Simulation summary

Calculations on chalcopyrite MgGeAs$_{2}$ with HSEsol, of the electrons alone, at long wavelengths yield a birefringence of 0.115 and a refractive index of 3.087.
Calculations on the (120) surface of Mg3HgO4 in Pmn21 with r2SCAN+rVV10 yield a surface energy of 1.3 J/m².
With r2SCAN+rVV10, we obtain for Sc$_{2}$Co in I4/mcm a magnetic moment of 0.0 μB per atom.
Calculations on verbeekite (PdSe$_{2}$) with HSE yield a formation energy of -0.4 eV per atom.
With r2SCAN+rVV10 with the gap of HSE06, with independent particles, we obtain for Li2B2S5 in Cmcm a film's extinction coefficient k at 193 nm of 0.55 and a film's refractive index n at 193 nm of 2.27.
Calculations on BeGeP2 in I-42d with r²SCAN yield a formation energy of -0.3 eV per atom.
Calculations on BiSc$_{4}$Te$_{3}$ in I4/mmm with r2SCAN+rVV10 yield a density of 6.27 g/cm³, an energy above competing phases of 60 meV/atom, a cohesive energy of 4.55 eV/atom and a states at Fermi level of 0.62 per eV per atom.
With r²SCAN, we obtain for the (001) surface of Ni3Cu13 in Amm2 (no spin) a surface energy of 1.7 J/m².
With r²SCAN, we obtain for Ba$_{3}$Pd$_{2}$Hg$_{3}$ in Cmcm a density of 8.47 g/cm³, an energy above competing phases of 6 meV/atom, a cohesive energy of 2.58 eV/atom and a states at Fermi level of 0.59 per eV per atom.
With HSE, we obtain for KRuF6 in R-3m a computed band gap of 3.9 eV.
With HSE, we obtain for Y$_{4}$CuS$_{3}$ in Cmmm a magnetic moment of 0.0 μB per atom.
With r²SCAN, we obtain for Mn$_{3}$WO$_{6}$ in R$\bar{3}$ (remark: without scattering by spins) a lattice thermal conductivity along a at 300 K by the Boltzmann equation in r2SCAN of 2.00 W/(m K), a lattice thermal conductivity along b at 300 K by the Boltzmann equation in r2SCAN of 2.00 W/(m K), a lattice thermal conductivity along c at 300 K by the Boltzmann equation in r2SCAN of 1.62 W/(m K), a mean lattice thermal conductivity with one isotope of each element at 300 K by the Boltzmann equation in r2SCAN of 1.88 W/(m K) and a lattice thermal conductivity in its best direction at 300 K by the Boltzmann equation in r2SCAN of 2.00 W/(m K).